Simulation summary

r²SCAN+rVV10 run on Hg2Cd2TeSe3 [C2, monoclinic], temperature: 300 finished: lattice thermal conductivity along the c axis at 300 K (BTE, r2SCAN) = 0.45 W/(m·K)
hybrid DFT (HSE06) run on SrLa2Cu2O7 [I4/mmm] finished: theoretical smallest direct band-gap energy E_g,dir = 2.06 eV, theoretical electronic band gap E_g with SOC included = 1.58 eV
hybrid DFT (HSE06) run on LaAs3O9 [C2221] finished: theoretical band-gap energy = 5.23 eV
DFT (PBEsol) run on Ca3Al2Ge3O12 garnet finished: shear modulus = 87 GPa, elastic modulus = 219 GPa
DFT (PBEsol) run on N-apatite Dy5Si3O12N finished: shear modulus = 57 GPa, elastic modulus = 148 GPa
r²SCANh run on Cs3NaCu2Te2S [Cmcm, orthorhombic] finished: theoretical smallest direct band-gap energy E_g,dir = 2.48 eV, ρ = 3.60 g/cm3, E_hull (compound itself excluded from the hull) = 126 meV/atom
DFT (r2SCAN) run on InRe3N6 [P3_1, trigonal] finished: ρ = 10.65 g/cm3, E_hull (compound itself excluded from the hull) = 5 meV/atom, atomisation energy per atom = 5.53 eV atom⁻¹
DFT (r2SCAN) run on Cs2MgBr2Cl2 [I4/mmm, tetragonal] finished: cell volume per atom = 33.8 Å³/atom
DFT (r2SCAN) run on BaSrCa5Bi2SiO6 [Cm, monoclinic] finished: shear modulus = 35 GPa, elastic modulus = 86 GPa
r²SCAN+rVV10 run on Sn2GeS3 [Pnma, orthorhombic] finished: heat of formation = -0.43 eV atom⁻¹
DFT (r2SCAN) run on Ni4Ga3Ge4 [R-3, rhombohedral] finished: heat of formation = -0.23 eV atom⁻¹
r²SCAN+rVV10 run on BaNd2PdO5 [P4/mbm, tetragonal], (110) facet finished: surface formation energy = 1.68 J m-2